Calculated properties

r2SCAN meta-GGA run on near-interface B_C in SiO2/4H-SiC (polar faces), 1.3 Å into the 4H-SiC from interface 1, the Si face, (0001), of 4H-SiC against SiO2 (remark: one site in one model; the same calculation in HSE06 missed its lab check) finished: E_t − E_v (0/-1), 4H-SiC = 0.42 eV